Relaxed structures from a DFT study of S on O's site next to Sc on Hf's site in HfO2 (P21/c)

They can include metastable forms and reference structures, such as a clean host or a free molecule. Learned potentials proposed many of the starting structures, and made any amorphous part.

A periodic cell (Hf47O95SSc, charge +3), relaxed in r2SCAN:
144
Lattice="-4.2421 10.3633 -5.2226 4.2421 10.3633 5.2226 11.0983 -5.1817 -5.2226" pbc="T T T"
Sc 7.315 7.587 -8.848
O 6.029 6.372 -7.875
O 6.677 3.92 -7.739
O 6.589 9.117 -7.691
O 8.468 7.001 -7.162
O 8.483 1.743 -7.023
O 3.312 6.935 -6.986
Hf 5.089 2.807 -6.746
Hf -0.005 7.976 -6.744
Hf 5.039 7.975 -6.693
Hf 7.292 0.214 -6.328
Hf 2.185 5.393 -6.318
Hf 7.316 5.421 -6.331
Hf 2.244 10.568 -6.332
Hf 7.288 10.56 -6.301
O 8.994 -0.861 -6.062
O 9.053 4.362 -6.067
O 9.036 9.477 -6.1
O 3.901 4.301 -6.014
O 3.933 9.513 -6.013
O -1.187 9.551 -6.043
O 0.714 11.639 -5.36
O 10.844 -3.902 -5.322
O 5.721 1.348 -5.336
O 10.868 1.356 -5.32
O 0.615 6.49 -5.324
O 5.729 6.511 -5.302
O 10.874 6.505 -5.294
O 5.725 11.688 -5.32
O 10.837 11.702 -5.344
O 6.247 3.867 -5.137
O 1.149 8.969 -5.113
O 6.229 9.024 -5.092
O 8.082 6.095 -4.464
O 8.025 0.865 -4.425
O 2.92 5.99 -4.38
O 2.933 11.205 -4.372
O 8.042 11.21 -4.413
O -2.072 11.271 -4.361
Hf 9.721 -0.203 -4.131
Hf 4.665 4.964 -4.14
Hf 9.771 4.96 -4.125
Hf -0.318 10.041 -4.113
Hf 4.667 10.149 -4.108
Hf 9.765 10.149 -4.148
Hf 9.72 15.306 -4.126
Hf 6.897 2.388 -3.738
Hf 11.97 2.362 -3.694
Hf 1.785 7.501 -3.676
Hf 6.879 7.569 -3.701
Hf 12.009 7.551 -3.667
Hf 1.757 12.71 -3.71
Hf 6.861 12.721 -3.69
Hf 11.98 12.738 -3.679
O 8.598 -1.76 -3.429
O 8.61 3.453 -3.443
O 3.498 8.597 -3.425
O 8.609 8.644 -3.432
O -1.617 8.652 -3.445
O 3.435 13.837 -3.425
O 8.587 13.789 -3.421
O 3.491 3.406 -3.345
O 5.301 1.294 -2.726
O 10.399 1.252 -2.718
O 0.175 6.421 -2.708
O 5.311 6.44 -2.707
O 10.423 6.427 -2.71
O 0.153 11.578 -2.722
O 5.278 11.628 -2.705
O 10.411 11.611 -2.732
O 5.279 16.809 -2.721
O 0.316 14.232 -2.643
O 5.795 -1.233 -2.507
O 0.702 3.918 -2.493
O 10.925 3.904 -2.507
O 5.856 3.96 -2.532
O 0.721 9.072 -2.494
O 5.801 9.126 -2.485
O 10.918 9.103 -2.515
O 5.769 14.291 -2.503
O 7.606 1.746 -1.805
O 12.695 1.725 -1.792
O 7.636 6.935 -1.811
O 12.741 6.893 -1.785
O 2.429 12.138 -1.786
O 7.596 12.093 -1.773
O 2.492 17.292 -1.769
O 2.49 6.9 -1.734
Hf -0.9 2.809 -1.5
Hf 4.434 2.844 -1.534
Hf 9.352 2.792 -1.522
Hf -0.897 7.994 -1.515
Hf 4.229 8 -1.541
Hf 9.351 8.01 -1.521
Hf 4.191 13.171 -1.539
Hf -0.899 13.063 -1.4
O 2.42 1.939 -1.295
Hf 1.225 0.053 -1.084
Hf 1.28 5.381 -1.073
Hf 6.519 5.427 -1.109
Hf 11.536 5.388 -1.085
Hf 1.346 10.554 -1.069
Hf 6.433 10.585 -1.062
Hf 1.295 15.766 -1.082
O 3.074 4.341 -0.814
O 8.2 4.337 -0.833
O 13.281 4.309 -0.827
O 3.084 9.537 -0.835
O 8.154 9.517 -0.789
O 3.004 14.686 -0.829
O 4.884 6.527 -0.107
O 9.972 6.523 -0.109
O 4.85 11.715 -0.104
O 10.476 3.834 0.115
O 0.126 3.878 0.1
O 5.431 3.863 0.07
O 0.246 9.035 0.112
O 5.363 9.024 0.122
O 10.469 9.039 0.106
O 0.256 14.196 0.099
O 5.326 14.206 0.098
O 0.263 19.393 0.107
S 2.561 2.383 0.282
O 12.259 6.021 0.827
O 7.18 6.052 0.808
O 2.076 11.203 0.833
O 2.03 16.395 0.802
O 2.023 5.862 0.927
O 7.138 11.235 0.924
Hf 3.897 5.135 0.987
Hf 8.911 4.964 1.089
Hf 3.798 10.143 1.083
Hf 8.9 10.172 1.091
Hf 3.755 15.344 1.082
Hf 6.057 7.582 1.538
Hf 11.1 7.562 1.516
Hf 5.962 12.821 1.466
O 2.636 8.566 1.744
O 7.742 8.644 1.817
O 2.649 13.786 1.8
O 4.473 6.445 2.496
O 4.577 11.602 2.53
O 4.895 9.08 2.719
Hf 3.295 7.951 3.684

A periodic cell (Hf47O95SSc, charge +1), relaxed in r2SCAN:
144
Lattice="-4.2421 10.3633 -5.2226 4.2421 10.3633 5.2226 11.0983 -5.1817 -5.2226" pbc="T T T"
Sc 7.588 7.82 -8.941
O 6.094 6.456 -7.873
O 6.593 3.843 -7.703
O 6.618 9.155 -7.714
O 8.592 6.831 -7.167
O 8.472 1.731 -7.024
O 3.335 6.931 -6.999
Hf 5.046 2.782 -6.75
Hf -0.034 8.016 -6.725
Hf 5.079 7.973 -6.736
Hf 7.277 0.218 -6.321
Hf 7.223 5.31 -6.3
Hf 2.186 5.399 -6.314
Hf 2.232 10.591 -6.336
Hf 7.292 10.592 -6.31
O 8.99 -0.859 -6.046
O 3.912 4.311 -6.024
O 9 4.271 -6.021
O 9.005 9.436 -6.05
O 3.935 9.53 -6.046
O -1.21 9.609 -5.907
O 10.855 6.551 -5.359
O 10.957 -3.829 -5.342
O 5.711 1.344 -5.329
O 10.836 1.37 -5.335
O 0.616 6.511 -5.327
O 5.711 6.504 -5.303
O 0.626 11.668 -5.317
O 5.736 11.706 -5.339
O 10.851 11.721 -5.332
O 6.226 3.857 -5.103
O 1.2 8.976 -5.136
O 6.232 9.021 -5.11
O 8.078 6.111 -4.509
O 8.019 0.894 -4.421
O 2.923 5.999 -4.392
O 2.926 11.208 -4.401
O 8.055 11.231 -4.432
Hf 9.769 4.981 -4.156
Hf 9.719 -0.171 -4.141
Hf 4.646 4.954 -4.112
Hf -0.203 10.078 -4.096
Hf 4.663 10.141 -4.132
Hf 9.762 10.138 -4.137
Hf 9.793 15.358 -4.1
Hf 6.863 2.394 -3.687
Hf 11.974 2.39 -3.713
Hf 1.797 7.504 -3.687
Hf 6.871 7.55 -3.703
Hf 11.985 7.563 -3.696
Hf 6.87 12.74 -3.714
Hf 12.006 12.717 -3.7
Hf 1.81 12.757 -3.706
O -1.497 8.478 -3.517
O -1.599 13.79 -3.458
O 8.584 -1.713 -3.424
O 3.483 3.423 -3.404
O 8.575 3.507 -3.407
O 3.507 8.608 -3.44
O 8.582 8.656 -3.407
O 3.514 13.822 -3.43
O 8.577 13.832 -3.439
S -2.402 10.871 -3.196
O 5.3 1.269 -2.713
O 10.403 1.287 -2.73
O 0.209 6.409 -2.709
O 5.303 6.433 -2.714
O 10.419 6.439 -2.731
O 0.275 11.624 -2.722
O 5.291 11.621 -2.729
O 10.404 11.587 -2.728
O 5.273 16.831 -2.712
O 5.782 -1.238 -2.501
O 0.685 3.909 -2.5
O 5.785 3.927 -2.491
O 10.92 3.936 -2.506
O 0.743 9.093 -2.493
O 5.799 9.106 -2.495
O 10.904 9.092 -2.508
O 0.716 14.31 -2.502
O 5.81 14.306 -2.507
O 7.621 1.746 -1.802
O 12.722 1.724 -1.804
O 2.511 6.913 -1.788
O 7.628 6.877 -1.823
O 12.735 6.909 -1.801
O 2.519 12.123 -1.779
O 7.594 12.065 -1.822
O 2.48 17.331 -1.758
O 2.461 1.728 -1.706
Hf -0.897 2.824 -1.519
Hf 4.208 2.795 -1.504
Hf 9.346 2.835 -1.526
Hf -0.899 7.972 -1.534
Hf 4.235 7.982 -1.523
Hf 9.331 7.986 -1.525
Hf -0.793 13.244 -1.549
Hf 4.245 13.175 -1.521
Hf 1.255 0.172 -1.172
Hf 1.316 5.4 -1.088
Hf 6.437 5.394 -1.084
Hf 11.57 5.403 -1.086
Hf 1.351 10.6 -1.074
Hf 6.427 10.569 -1.082
Hf 1.349 15.784 -1.079
O 3.053 4.338 -0.829
O 8.158 4.321 -0.793
O 13.316 4.341 -0.804
O 3.065 9.513 -0.828
O 8.141 9.476 -0.785
O 3.074 14.71 -0.832
O 4.874 6.513 -0.112
O 9.993 6.519 -0.11
O 4.867 11.695 -0.113
O 5.356 3.833 0.111
O 0.175 3.94 0.067
O 10.482 3.856 0.101
O 5.357 9.018 0.12
O 10.461 9.036 0.113
O 0.244 9.059 0.098
O 0.255 14.235 0.098
O 5.366 14.198 0.115
O 0.304 19.432 0.141
O 2.046 6.044 0.815
O 7.186 6.062 0.824
O 12.309 6.064 0.816
O 2.057 11.223 0.817
O 7.166 11.229 0.829
O 2.038 16.352 0.833
Hf 3.769 4.966 1.074
Hf 8.916 4.982 1.088
Hf 3.775 10.143 1.068
Hf 8.893 10.156 1.095
Hf 3.792 15.322 1.088
Hf 6.001 7.55 1.522
Hf 11.112 7.567 1.526
Hf 5.994 12.74 1.533
O 2.613 8.628 1.792
O 2.624 13.801 1.791
O 7.69 8.683 1.861
O 4.434 6.442 2.498
O 4.423 11.606 2.48
O 4.906 9.109 2.716
Hf 3.326 7.977 3.7

A periodic cell (Hf47O95SSc, charge -1), relaxed in r2SCAN:
144
Lattice="-4.2421 10.3633 -5.2226 4.2421 10.3633 5.2226 11.0983 -5.1817 -5.2226" pbc="T T T"
Hf 7.721 7.587 -8.947
O 6.094 6.46 -8.042
O 6.632 9.184 -7.775
O 6.602 3.862 -7.725
O 8.469 1.726 -7.003
O 3.365 6.908 -7.008
Hf 5.157 7.926 -6.753
Hf 5.045 2.767 -6.746
Hf -0.011 8.001 -6.742
S 8.214 7.196 -6.501
Hf 7.297 0.198 -6.315
Hf 2.195 5.398 -6.311
Hf 2.21 10.547 -6.296
Hf 7.343 10.581 -6.327
Sc 7.179 5.109 -6.169
O 9.214 9.723 -6.12
O 9.037 -0.861 -6.044
O 3.895 4.305 -6.037
O 9.032 4.287 -5.989
O -1.192 9.512 -6.018
O 3.926 9.468 -6.046
O 10.854 -3.838 -5.36
O 5.718 1.283 -5.343
O 10.842 1.337 -5.329
O 0.616 6.525 -5.336
O 5.627 6.465 -5.286
O 10.898 6.538 -5.309
O 0.625 11.689 -5.321
O 5.745 11.685 -5.341
O 10.881 11.747 -5.307
O 6.12 3.727 -5.059
O 1.111 9.026 -5.101
O 6.233 9.029 -5.131
O 8.006 0.817 -4.39
O 2.884 6.005 -4.377
O -2.195 11.233 -4.357
O 2.933 11.193 -4.394
O 8.026 11.189 -4.384
Hf 4.672 10.112 -4.151
Hf 9.755 -0.208 -4.13
Hf 9.714 4.945 -4.114
Hf 4.636 4.965 -4.111
O 7.893 5.779 -4.115
Hf -0.464 10.161 -4.116
Hf 9.771 10.159 -4.144
Hf 9.757 15.327 -4.12
Hf 6.898 7.492 -3.762
Hf 6.86 2.334 -3.671
Hf 11.982 2.39 -3.699
Hf 11.993 7.544 -3.683
Hf 1.752 7.554 -3.692
Hf 1.785 12.731 -3.719
Hf 6.848 12.727 -3.71
Hf 11.974 12.755 -3.676
O 8.635 8.578 -3.498
O 3.513 13.787 -3.456
O 8.592 -1.742 -3.435
O 8.635 3.331 -3.438
O 3.471 3.429 -3.406
O -1.635 8.643 -3.408
O 3.484 8.612 -3.43
O -1.578 13.785 -3.418
O 8.564 13.797 -3.44
O 5.289 1.234 -2.712
O 10.421 1.274 -2.72
O 0.188 6.437 -2.717
O 5.281 6.428 -2.699
O 10.408 6.437 -2.717
O 5.28 11.603 -2.73
O 10.401 11.597 -2.719
O 0.193 11.65 -2.704
O 5.292 16.797 -2.722
O 5.793 -1.264 -2.499
O 0.686 3.93 -2.496
O 5.787 3.913 -2.481
O 10.895 3.938 -2.505
O 0.675 9.125 -2.496
O 5.8 9.092 -2.524
O 10.913 9.099 -2.508
O 5.791 14.287 -2.504
O 0.778 14.356 -2.532
O 2.488 1.729 -1.775
O 7.593 1.726 -1.755
O 12.691 1.803 -1.769
O 2.487 6.927 -1.776
O 12.721 6.916 -1.79
O 7.564 6.982 -1.753
O 2.483 12.12 -1.783
O 7.57 12.083 -1.802
O 2.502 17.306 -1.795
Hf -0.889 2.811 -1.529
Hf 4.221 2.802 -1.51
Hf 9.337 2.788 -1.523
Hf -0.901 8.001 -1.506
Hf 4.236 7.978 -1.534
Hf 9.323 7.978 -1.536
Hf 4.224 13.169 -1.525
Hf -0.692 13.264 -1.495
Hf 1.316 0.218 -1.076
Hf 1.321 5.405 -1.082
Hf 6.444 5.404 -1.104
Hf 11.54 5.397 -1.091
Hf 1.334 10.573 -1.069
Hf 6.422 10.557 -1.103
Hf 1.355 15.815 -1.073
O 3.049 4.329 -0.81
O 8.176 4.343 -0.847
O 13.284 4.348 -0.83
O 3.07 9.515 -0.826
O 8.172 9.522 -0.845
O 3.072 14.712 -0.83
O 4.861 6.513 -0.102
O 9.96 6.511 -0.118
O 4.864 11.692 -0.12
O 5.36 3.839 0.105
O 10.466 3.837 0.103
O 0.246 3.853 0.103
O 0.269 9.028 0.11
O 5.369 9.018 0.104
O 10.463 9.004 0.105
O 0.316 14.235 0.12
O 5.355 14.197 0.113
O 0.249 19.416 0.123
O 2.048 6.031 0.839
O 7.162 6.021 0.828
O 12.252 6.018 0.815
O 2.082 11.215 0.832
O 7.165 11.208 0.814
O 2.081 16.424 0.828
Hf 3.788 4.969 1.09
Hf 8.903 4.97 1.079
Hf 3.798 10.144 1.086
Hf 8.897 10.139 1.075
Hf 3.795 15.33 1.09
Hf 6.001 7.552 1.518
Hf 11.124 7.552 1.531
Hf 6.003 12.728 1.526
O 2.63 8.626 1.786
O 7.728 8.626 1.788
O 2.626 13.809 1.788
O 4.423 6.459 2.512
O 4.432 11.618 2.494
O 4.934 9.117 2.726
Hf 3.35 8.005 3.706
